DFT results

Mg2InSbO6 (space group R3), +1% uniaxial strain along [0001]; DFT-HSE06; lattice parameter along the a axis: 5.229 Å; unit-cell edge length c: 14.24 Å; ρ_calc: 5.632 g/cm3; avg. NN distance rNN: 2.014 Å; min. In–1NN distance: 2.104 Å; distance from In to its farthest first-shell neighbor: 2.266 Å [lab value: unstrained Mg2InSbO6 (rhombohedral Mg3TeO6 type, R-3): density 5.43 g/cm³ (X-ray density)]
MoRu6Co (space group Cmm2), +0.8% uniaxial strain along [010]; MACE-MPA-0 (machine-learned potential); strain energy per atom: 1.327 meV atom⁻¹; uniaxial stress (+ tensile, − compressive): 3.845 GPa
Zr5TaRu8Ga2 (space group P2/m), +0.8% biaxial strain in the (100) plane; DFT-r2SCAN; distance from Ta to its farthest first-shell neighbor: 2.744 Å; strain component in the direction normal to (100): -0.735 %
C2N4O4S3 (space group C2/c), at 4.5 GPa; r2SCAN+rVV10; hole effective mass mh* harmonically averaged over directions: 1.935 mₑ
Zr6CSb (space group R-3); DFT-r2SCAN; elastic stiffness constant C33: 198.0 GPa; elastic stiffness constant C44: 52.03 GPa; Poisson's ratio (Voigt–Reuss–Hill average): 0.285; polycrystalline P-wave velocity: 5.262 km/s; transverse wave speed cT in a polycrystalline solid: 2.885 km/s; Debye temperature derived from elastic moduli: 347.1 K
PbSnSeTe (space group P4mm); DFT-r2SCAN; calculated lowest direct band-gap energy E_dir: 0.253 eV
MnPt2Al (space group Cmmm); DFT-HSE06 (remark: not the ground state); B0: 182 GPa
Fe2Co3 (space group P3m1); DFT-r2SCAN; cell volume per atom: 11.3 A^3/atom
LiAg2TaSe4 (space group P-42m); DFT-r2SCAN; elastic stiffness constant C33: 28.21 GPa; elastic stiffness constant C44: 3.94 GPa; Poisson's ratio (Voigt–Reuss–Hill average): 0.290
Ge2Hg2STe3 (space group P4/mmm), on the lattice of Ge2Sn2STe3; DFT-r2SCAN; avg. NN distance rNN: 2.712 Å; Hg-site bond length averaged over the 6 nearest neighbours: 3.028 Å
YbPt5 (space group Cm), +1% biaxial strain in the (001) plane; DFT-PBEsol; distance from Pt to its farthest first-shell neighbor: 3.297 Å; strain component in the direction normal to (001): -0.890 %
Au2CuIn4 (space group R-3m), on the lattice of Au2CuSn4; HISS; calculated band gap: 0.00 eV